Simulation summary

compound	space group	case	functional	remark	energy of formation [eV]	expt.
B2NP	R3m	neutral B(i), 28-atom supercell, elemental reference states	DFT-PBE	doubtful: it includes the strain energy of another functional's geometry	2.2	-
NbMoS2Se2	P3m1	neutral V(Se) (site 1 of 4), 36-atom supercell, elemental reference states	r2SCAN+D3(BJ)	-	3.2	-
ordered CdS0.5Se0.5	P3m1	neutral V(Cd) (next to 1 S and 3 Se), 32-atom supercell, elemental reference states	PET-OMat-S (machine-learned potential)	-	3.1	-
Sr2AsH	P4/mmm	neutral Sr vacancy, 32-atom cell, from the pure elements	DFT-PBE	doubtful: it includes the strain energy of another functional's geometry	2.4	-
Ti4Si3Ge	Fmmm	neutral Si vacancy (next to 2 Ge, 2 Si and 8 Ti), 32-atom cell, from the pure elements	vdW-DF-cx	doubtful: it includes the strain energy of another functional's geometry	2.3	-
Ti2GaAs3	P-6m2	neutral V(As) (6-fold site), 24-atom supercell, elemental reference states	revPBE	doubtful: it includes the strain energy of another functional's geometry	3.2	-
MgCu4Sn	F-43m	neutral Cu vacancy, 24-atom cell, from the pure elements	DFT (LDA)	doubtful: it includes the strain energy of another functional's geometry	1.3	-
InGa2N3	P63mc	neutral In vacancy, 36-atom cell, from the pure elements	PBE+D3	doubtful: it includes the strain energy of another functional's geometry	5.9	-
TiTaNbN3	Pmm2	neutral V(Ta), 24-atom supercell, elemental reference states	revPBE	doubtful: it includes the strain energy of another functional's geometry	2.0	-
thortveitite-type Sc2Si2O7	-	neutral V(Sc), 33-atom supercell, elemental reference states	r2SCAN+rVV10	doubtful: it includes the strain energy of another functional's geometry	15.4	-
Ca2NBr	R-3m	neutral Ca vacancy, under +2.25% of biaxial strain in the (0001) plane (on the ordered crystal's own axes), 28-atom cell, from the pure elements	DFT-PBEsol	-	5.2	-
RhPtCo3Al10	Pm	neutral Al vacancy (site 6 of 10), 30-atom cell, from the pure elements	MACE-MPA-0 (machine-learned potential)	-	1.9	-
ordered AlAs0.5Sb0.5	P-4m2	neutral Al(As), 32-atom supercell, elemental reference states	DFT-PBEsol	-	3.0	-
ordered Ga0.5Al0.5As	Cm	neutral V(As) (site 2 of 4), biaxially strained by -0.8% in the (100) plane ({0001} in hexagonal notation), cell of 32 atoms, elemental reference states	DFT-PBEsol	-	3.3	-
BaEuSi4	P-3m1	neutral H interstitial, 24-atom cell, from the pure elements	DFT (r2SCAN)	doubtful: it includes the strain energy of another functional's geometry	0.1	-
MgO	Fm-3m	neutral Mg vacancy, 54-atom cell, Mg-rich	DFT-PBE	-	8.1	-
lonsdaleite Si	-	neutral V(Si), 36-atom supercell, elemental reference states	DFT-PBE	doubtful: it includes the strain energy of another functional's geometry	3.2	Si (Fd-3m): vacancy formation energy = 3.6 eV (EPR)
ZrSi4GeN8	I-4	neutral V(N) (next to 2 Si), 28-atom supercell, elemental reference states	SevenNet-l3i5 (machine-learned potential)	-	3.6	-
rhombohedral Ca3SiO5	R3m	neutral V(Ca) (site 1 of 3), 27-atom supercell, elemental reference states	revPBE	doubtful: it includes the strain energy of another functional's geometry	7.5	-
Hf3ZrC4	Cmmm	neutral C vacancy (next to 4 Hf and 2 Zr), 32-atom cell, from the pure elements	optB88-vdW	doubtful: it includes the strain energy of another functional's geometry	1.6	-
WC-type WN	-	neutral V(W), 36-atom host supercell, W-rich regime	DFT-PBE	-	-3.1	-
Bi2InSbTe6	-	neutral Te vacancy (next to 4 Bi, 1 In and 1 Sb) in a sheet, 20-atom cell, from the pure elements	DFT-PBEsol	doubtful: it includes the strain energy of another functional's geometry	1.7	-
delafossite CuInO2	-	neutral V(In), 28-atom supercell, elemental reference states	DFT-PBE	-	5.1	-
ordered W0.5Mo0.5S1.5Te0.5	P3m1	neutral Te(Mo), 24-atom supercell, elemental reference states	rev-vdW-DF2	-	4.6	-